Calculated properties

At the r²SCAN level, the Cd3Ir/a-Al2O3 interface (remark: a learned potential made the glass) shows a vacuum WF of the gate electrode with the dielectric removed of 3.838 eV and a work of separation with slabs frozen at the interface geometry of 0.678 J m-2. At the r2SCAN+rVV10 level, hexagonal MoP(10-10)/orthorhombic Co2Si(100) shows a work of separation of 4.34 J m-2, a shortest distance across the interface of 2.11 Å and a ΔΦ (MoP relative to Co2Si) of 1.36 eV. According to dielectric-dependent PBE0, a GaN channel with an a-Y0.9Ta0.1O1.6 dielectric (remark: a learned potential made the glass) has a calculated band-gap energy of the gate insulator of 5.732 eV. At the r2SCAN+rVV10 level, hexagonal Cr2AlC(0001)/tetragonal Ba4Sb2O(101) (remark: this method failed a lab check: work of separation) shows a work of separation of 1.61 J m-2. At the r2SCAN with HSE06 band edges level, the Ni3Si/Si(100) interface, with segregated P (remark: this method failed its lab check) shows an n-type Schottky barrier of 0.45 eV and a p-type Schottky barrier of 0.67 eV. According to HSE06 with r2SCAN's spin-orbit shift, a PtSTe/WS2 heterobilayer has a calculated Eg(WS2) of 2.044 eV and a calculated Eg(PtSTe) of 1.230 eV. According to r2SCAN+rVV10 with HSE06 band edges, the SiC(110) [F-43m]/cubic Lu2Sn2O7(110) heterojunction has a valence band offset Ev(SiC) − Ev(Lu2Sn2O7) of 2.25 eV and a conduction band offset Ec(SiC) − Ec(Lu2Sn2O7) of 0.02 eV. At the r2SCAN+rVV10 with HSE06 band edges level, the Ti2CCl2/single-layer antimonene contact (remark: this method failed a lab check: a barrier's change between two contacts, against spectra) shows an n-type Schottky barrier of 1.013 eV and a p-type Schottky barrier of 0.457 eV. At the r²SCAN level, the Y3Nb/a-HfO2 interface (remark: a learned potential made the glass) shows a vacuum WF of the gate electrode with the dielectric removed of 2.986 eV. At the r²SCAN level, Cl as an interstitial at the interface of PtSi(110) on Si(111) (0.65×10¹⁴ per cm²) (remark: another sort of site lies lower; an idealized interface; this method failed its lab check) shows a ΔE_seg (bulk Si → interface) of -2.30 eV, an interfacial segregation energy relative to bulk PtSi of -5.23 eV and an n-type SBH modulation by the interfacial dopant, relative to the undoped contact of 0.08 eV. At the r2SCAN+rVV10 level, monolayer ZrS3 on CuZn(110) shows an unrelaxed interfacial cleavage energy of 0.612 J m-2, a height of the monolayer above the substrate surface of 2.634 Å, a WF of the contact of 4.803 eV and a sheet-induced vacuum level shift of -0.133 eV. At the r2SCAN+rVV10 level, cubic TiRu(110)/cubic BP(110) shows a shortest distance across the interface of 2.22 Å and an interface dipole Δ of -0.66 eV.